GFN1-xTB (tight binding) predicts that hexagonal W₃NbS₈ (P6̄m2) has a density of electronic states g(E) within roughly 0.4 eV on either side of the Fermi level of 0.260 states/eV per atom.

PBE predicts that cubic Hf₄Co₇Ge₆ (Im3̄m) (+2.4% biaxial strain in the (110) plane) (remark: doubtful: the average over energy may be far from the value at the Fermi level itself, and can even change the other way) has a density of electronic states g(E) within roughly 0.4 eV on either side of the Fermi level of 0.479 states/eV per atom.

rev-vdW-DF2 predicts that trigonal TaW₂SnSe₃S₅ (P3m1) (+1.6% biaxial strain in the (0001) plane) (remark: doubtful: the result may owe much to the strain of another method's geometry) has a density of electronic states g(E) within roughly 0.4 eV on either side of the Fermi level of 0.319 states/eV per atom.

r2SCAN+rVV10 gives trigonal BiTaC₂ (P3m1) a density of electronic states g(E) within roughly 0.4 eV on either side of the Fermi level of 0.305 states/eV per atom.

r2SCAN+rVV10 predicts that NbReS2Te2 (Pmn21) (+2.4% biaxial strain in the (001) plane, other dimensions held) has a density of electronic states g(E) within roughly 0.4 eV on either side of the Fermi level of 0.380 states/eV per atom.

PBEsol predicts that Na3Fe3PtO8 (R-3m) (remark: not the ground state; doubtful: the cells may be in different spin or electronic states, so their differences needn't come from the stated change) has a density of electronic states g(E) within roughly 0.4 eV on either side of the Fermi level of 0.495 states/eV per atom, a spin polarization P close to the Fermi level of -10.22 % and a largest single-site spin moment (m_max) of 3.841 μ_B.

WC predicts that LuLa4Sc3Si4 (C2/m) (+1% uniaxial strain along [001], other dimensions held) has a density of electronic states g(E) within roughly 0.4 eV on either side of the Fermi level of 1.100 states/eV per atom.

PBEsol predicts that tetragonal YSc₄AlN₆ (P4mm) has a density of electronic states g(E) within roughly 0.4 eV on either side of the Fermi level of 0.037 states/eV per atom.

LDA predicts that hexagonal NbIr₆Ge₆ (P6/mmm) has a density of electronic states g(E) within roughly 0.4 eV on either side of the Fermi level of 0.427 states/eV per atom.

RPBE gives Ru2PtPdSi8 (R3m) (at 6 GPa) (remark: doubtful: the average over energy may be far from the value at the Fermi level itself, and can even change the other way) a density of electronic states g(E) within roughly 0.4 eV on either side of the Fermi level of 0.335 states/eV per atom.

LDA predicts that cubic PdS₂ (Pa3̄) (on the lattice of PdSe2) has a density of electronic states g(E) within roughly 0.4 eV on either side of the Fermi level of 0.596 states/eV per atom, a second-order elastic constant C11 of 21.10 GPa, a second-order elastic constant C12 of 61.81 GPa and a second-order elastic constant C44 of 29.80 GPa.

r2SCAN predicts that spinel CuRh₂Se₄ (at 5 GPa) has a density of electronic states g(E) within roughly 0.4 eV on either side of the Fermi level of 0.424 states/eV per atom.

AM05 gives AuCu5Sn6 (P-3m1) (-1.5% uniaxial strain along [0001]) a density of electronic states g(E) within roughly 0.4 eV on either side of the Fermi level of 0.320 states/eV per atom, a total energy per atom referenced to zero strain of 2.079 meV/atom and a longitudinal stress in uniaxial tension (+) or compression (−) of -2.282 GPa.

LDA predicts that monoclinic Ti₂Sn₂S₅Se₃ (Pm) (-2.4% uniaxial strain along [100]) has a density of electronic states g(E) within roughly 0.4 eV on either side of the Fermi level of 0.301 states/eV per atom.

PBE gives monoclinic In₃Li₅O₄ (C2/m) a density of electronic states g(E) within roughly 0.4 eV on either side of the Fermi level of 0.185 states/eV per atom.

PW91 predicts that Ni5AuZn6 (Pmmm) (-0.5% uniaxial strain along [100]) has a density of electronic states g(E) within roughly 0.4 eV on either side of the Fermi level of 0.342 states/eV per atom.